DFT results

## ordered Ta0.8Nb0.2W in Cmmm
r2SCAN results
remark: doubtful
E_mix (ref. Ta2W3 and Ta2Nb3, both I4/mmm): 9.395 meV/atom